compound & symmetry & theory & remark & magnetic moment [μB per atom] \\
\hline
potassium sodium vanadium chloride (KNaV$_2$Cl$_6$) & P312 & r2SCAN+U & the magnetic order is undecided & 0.60 \\
I$_2$O$_4$SiSr$_3$ & C2/c & PBE & - & 0.00 \\
FeSSi & P2$_1$/c & PBE & - & 0.00 \\
FeMo2O7 & C2/c & r2SCAN+U & - & 0.00 \\
potassium gallium tin sulfide (KGaSn$_2$S$_6$) & P1 & r2SCAN+rVV10 & - & 0.00 \\
CsGeBr2Cl & Pmn21 & r2SCAN+rVV10 & - & 0.00 \\
Ti6CuAl & P-6m2 & PBE & - & 0.11 \\
intermetallic ScFe$_4$Al$_8$ & I4/mmm & PBE & - & 0.00 \\
Sc3MgCo2 & P4/mmm & r2SCAN & - & 0.18 \\
rubidium potassium sodium antimonide (RbKNaSb) & P6$_3$mc & HSEsol & - & 0.00 \\
MgZnSi2O6 & C2/c & PBE & - & 0.00 \\
CuInP$_2$S$_6$ & P31c & r2SCAN+rVV10 & - & 0.00 \\